When As_Si in silicon diselenide (SiSe2) in No. 140 (at the chemical potential limit most favorable to the defect) is calculated with r2SCAN+rVV10 with HSE06 band edges, the energy of defect formation with the Fermi level at the gap centre is 1.06 eV.